Simulation summary

crystal; space group; functional; remark; formation enthalpy [eV/atom]; expt.
iron nickel phosphide FeNiP; P4/nmm; DFT (r2SCAN); -; -0.34; -
C15 Laves phase BaPd2; Fd-3m; OFR2; -; -0.62; -
intermetallic MgAuAl4; C2/m; hybrid DFT (HSE06); -; -0.10; -
RbScCdBr6; P312; DFT (r2SCAN); -; -1.80; -
In2Ga2S2TeSe; Pm; DFT-LDA; -; -0.46; -
TiTa2WN4; P3m1; SCAN+rVV10; -; -1.22; -
intermetallic CuZrSn; P63mc; PET-OMat-S (machine-learned potential); -; -0.38; -
CdTl4Sb4Se; R3m; SevenNet-l3i5 (machine-learned potential); -; 0.01; -
ZrAlN2; I41/amd; r2SCAN+rVV10; -; -1.48; -
BeCdZn2S4; R3m; SevenNet-0 (machine-learned potential); -; -0.76; -
lithium copper scandium selenide LiCuSc2Se4; I-42m; optB88-vdW; -; -1.27; -
ScGeTe3; P-31m; SCAN+rVV10; -; -0.72; -
gallium(III) telluride; Cc; DFT (PBEsol); -; -0.26; Ga2Te3 (F-43m): formation enthalpy -199 kJ/mol (298 K, calorimetry)
Ca2As3PN8; P1; DFT-LDA; doubtful: it includes the strain energy of another functional's geometry; -0.44; -
intermetallic Sc3AgGa2; P4/mmm; DFT (PBEsol); -; -0.54; -
cesium gold bromide Cs4AuBr3; Cmmm; DFT (PBEsol); -; -1.45; -
lanthanum yttrium tungsten nitride LaYW2N6; Amm2; MS2; doubtful: it includes the strain energy of another functional's geometry; -0.97; -
MgGeZn3O5; Imm2; SOGGA; -; -1.47; -
intermetallic Ti5WZn2; I4/mmm; vdW-DF3-opt1; -; -0.13; -
Ca2Cu3Ga; Cm; hybrid DFT (HSE06); -; -0.21; -
lithium magnesium indium oxide LiMgInO3; Imm2; RPA@r2SCAN; -; -2.33; -
Pb4Se2TeS; Cm; hybrid DFT (HSE06); -; -0.55; -
tantalum niobium germanide Ta2NbGe2; P4/mbm; PET-OMAD-S (machine-learned potential); -; -0.41; -
magnesium silver antimonide Mg2AgSb; Fm-3m; DFT-LDA; -; -0.15; -
WSiC2; Pmn21; DFT (PBEsol); -; 0.33; -
hafnium titanium nitride Hf2TiN2; R-3m; DFT-LDA; doubtful: it includes the strain energy of another functional's geometry; -1.75; -
titanium aluminum carbide TiAlC2; P4/mmm; hybrid DFT (HSE06); doubtful: it includes the strain energy of another functional's geometry; -0.10; -
Ag2InAlS2Se2; C2; DFT (r2SCAN); -; -0.70; -
indium thallium aluminum antimonide InTlAl3Sb5; Imm2; r2SCAN+SOC; -; -0.18; -
intermetallic Zr2TaIr; P42/mmc; r2SCAN+rVV10+SOC; -; -0.47; -
barium yttrium oxide Ba2Y2O5; C2/m; DFT (r2SCAN); -; -3.35; -
AlB2-type yttrium disilicide; -; PET-OMAD-S (machine-learned potential); -; -0.62; -